First-principles data

* NaCl-type SSc, compare: structure: PBEsol against the same structure E − E_ref (PBEsol, ref: lower-energy structure in the trial report) 19 meV/atom
* YPd2In (space group Fm-3m), compare: structure: PBEsol against the same structure E − E_ref (PBEsol, ref: lower-energy structure in the trial report) 1 meV/atom
* D022 NbNi3, compare: structure: PBEsol against the same structure E − E_ref (PBEsol, ref: lower-energy structure in the trial report) 8 meV/atom